Ca$_2$ScCu$_9$ (C2/m) | GGA-PBEsol | compression modulus 99 GPa
Sc$_2$SiS, (11-20) film, slab thickness ca. 7 Å, Miller indices {110} referred to the underlying cubic lattice | GGA-PBEsol | average DOS within approximately ±0.2 eV of the Fermi level 0.543 states/eV per atom
Rh, (0001) film, thickness of about 13 Å, with substitution of the outermost Rh by Ni | GGA-PBEsol | net magnetization 0.34 Bohr magnetons per atom
Y$_3$Au$_2$Al (P4/mmm), neutral Al$_{Au}$ center, 24-atom cell, μ$_i$ = μ$_i$(pure element) | GGA-PBEsol (remark: doubtful) | formation energy E$_f$ 1.02 eV
Sr$_2$Sc$_2$Bi$_2$S (I4/mmm), neutral Sr$_{Bi}$ center, 35-atom cell, μ$_i$ = μ$_i$(pure element) | GGA-PBEsol | formation energy E$_f$ 4.04 eV
β-V$_2$O$_5$ (P2$_1$/m), Pb$_{V}$ center (4-fold site), 1 out of 8 | r²SCAN+D3(BJ) | net spin magnetic moment per cell 1 μ_B | maximum site-projected spin moment 0.694 μ_B
AlInGa10P8As4 (Cm) | SevenNet-0 (machine-learned potential) | heat of formation -0.40 eV per atom
InGaAlAsSb$_2$ (P1) | HSE (remark: doubtful: it includes the strain energy of another functional's geometry) | alloy formation enthalpy from the Cm parent compounds Ga$_2$AlAsSb$_2$ and In$_2$AlAsSb$_2$ -4.735 meV atom⁻¹
Pd$_7$GaAs$_2$ (I4/mmm), (100) surface plane, 3.9-Å-thick slab | WC (remark: doubtful: it includes the strain energy of another functional's geometry) | surface formation energy 1.37 J/m2
Nb3Sb2Te5 (I-43m), Sn substituting for Sb, 1 in 8 | vdW-DF2 | substitutional energy 0.56 eV
elpasolite Cs$_2$NaUCl$_6$, Se$_{Cl}$ center, 16.7% Se substitution | PBEsol+SOC (remark: doubtful: the moment doesn't fit the electron count, so bands are partly filled on this k-mesh) | net spin magnetic moment per cell 1.562 μ_B | maximum site-projected spin moment 1.629 μ_B | largest single-atom μ$_{orb}$ (magnitude) 3.826 μ_B
Y$_2$ScGa$_2$ (P4/mbm), Hg$_{Ga}$ center, 1 out of 12 | GGA-PBEsol | average DOS within approximately ±0.4 eV of the Fermi level 1.061 states/eV per atom
B2 PdAl, Hf$_{Pd}$ center, 1 out of 16 | r²SCAN | unit-cell edge length a 3.073 Å | doped-site bond distance d$_{avg}$, averaged over the 8 nearest neighbours 2.764 Å | change in average atomic volume 2.129 %
SrCuNiP$_2$ (I$\bar{4}$m2), (100) surface plane, 8.0-Å-thick slab | DFT-LDA | calculated bandgap 0.00 eV
MgAgCu$_2$, (100) film, ~10 Å thick ({110} of the parent tetragonal lattice), outermost Ag replaced by Au | HSE | workfunction 3.92 eV
Co4PdAl5 (P4/mmm), (110) surface, 6.0 Å film | BEEF-vdW | average DOS within approximately ±0.2 eV of the Fermi level 0.671 states/eV per atom | spin polarisation in the vicinity of the Fermi level -6.89 % | maximum site-projected spin moment 0.598 μ_B
ordered Zr$_{0.5}$Ti$_{0.5}$Te$_2$ (P2/m), Mo$_{Zr}$ center, 1 out of 4 | HSE | average DOS within approximately ±0.4 eV of the Fermi level 0.193 states/eV per atom | spin polarisation in the vicinity of the Fermi level 11.48 % | net spin magnetic moment per cell 2.842 μ_B | maximum site-projected spin moment 2.271 μ_B
Mg$_2$ZnO$_3$ (P4$_2$/mmc), Al$_{Zn}$ center, 1 out of 8 | r²SCAN+SOC (remark: doubtful) | substitutional energy -2.68 eV
YRuSb$_2$ (P4/nmm) | PET-MAD-S 1.6 (machine-learned potential) (remark: without LO-TO splitting) | highest Γ-point phonon frequency 240 cm-1
Sr$_4$SbBr$_5$ (C2/m), (010) surface plane, 4.6-Å-thick slab | HISS | ionization potential 4.60 eV
YHf4Ru5 (P4/mmm) | r²SCAN+SOC | average DOS within approximately ±0.2 eV of the Fermi level 0.213 states/eV per atom
Pt$_4$Ni$_5$ (C2/m), (110) surface plane, 13.3-Å-thick slab | EAM (force field) | surface formation energy 2.80 J/m2
NaZr$_2$AsTe$_2$ (R$\bar{3}$m), Ta$_{Zr}$ center, 1 out of 8 | HSE | average DOS within approximately ±0.4 eV of the Fermi level 0.213 states/eV per atom
Mn$_3$Co$_5$Ni$_2$ (P4/mmm) | PBEsol+SOC (remark: not the ground state) | calculated bandgap 0.00 eV
ordered NbS$_{0.5}$Se$_{1.5}$ (P$\bar{6}$m2), Ta$_{Nb}$ center (site 1 of 3), 1 out of 12 | r²SCAN+D3(BJ)-ATM+SOC (remark: doubtful: it includes the strain energy of another functional's geometry) | substitutional energy 0.04 eV
In$_2$Al$_4$PSb$_5$ (P1), neutral Va$_{In}$ center (next to 1 P and 3 Sb), 24-atom cell, μ$_i$ = μ$_i$(pure element) | MS1 (remark: doubtful: it includes the strain energy of another functional's geometry) | formation energy E$_f$ 2.68 eV
MgCN2 (P63/mmc), (11-20) surface, 6.5 Å film | WC (remark: doubtful: it includes the strain energy of another functional's geometry) | surface formation energy 0.89 J/m2
Cu2RhSe4 (P2/m), neutral N interstitial, 28-atom cell, from the pure elements | PET-OMat-S (machine-learned potential) | formation energy E$_f$ 2.41 eV
Ta$_{10}$Nb (C2/m) | SevenNet-l3i5 (machine-learned potential) | mean atomic volume 18.3 Å³ per atom
Cu2ZnSiS2Te2 (C2), Se substituting for Te, 1 in 8 | r²SCAN | unit-cell edge length a 12.35 Å | unit-cell edge length b 5.575 Å | unit-cell edge length c 5.556 Å | doped-site bond distance d$_{avg}$, averaged over the 4 nearest neighbours 2.445 Å | change in average atomic volume -1.399 %
Mo$_2$Sb$_3$ (C2/m) | MACE-MPA-0 (machine-learned potential) | mean atomic volume 21.0 Å³ per atom
Al2PAs (P3m1), neutral As interstitial, 64-atom cell | TASK (remark: doubtful) | net spin magnetic moment per cell 0.123 μ_B | maximum site-projected spin moment 0.020 μ_B